Calculations on a neutral nitrogen monovacancy in epsilon-trinickel nitride (24-atom cell, N-rich) with HSE06 (remark: doubtful: it includes the strain energy of another functional's geometry) yield an E_form of 0.88 eV.